First-principles data

Sr2Pt3Zn6 (space group P-62m) | DFT (r2SCAN) | electric field gradient V_zz at Pt -18.5 ×10²¹ V/m² | electric field gradient asymmetry η at the platinum nucleus 0.39
CaTiIr2Ga (space group I-4m2), Ir-193 Mossbauer data | DFT (r2SCAN) | Mössbauer quadrupole splitting of iridium -3.28 mm/s | electric field gradient V_zz at Ir -19.7 ×10²¹ V/m² | electric field gradient asymmetry η at the iridium nucleus 0.70